Simulation summary

compound  symmetry  system  method  remark  result
MoWSe3Te  P3m1  -2.25% uniaxial strain along [11-20]  GW (G0W0@PBE)  doubtful  theoretical E_gap 1.0 eV
ordered NbAs0.5P0.5  Imm2  -  DFT (PBEsol)  -  maximum first-shell As–neighbour separation r_max 2.603 Å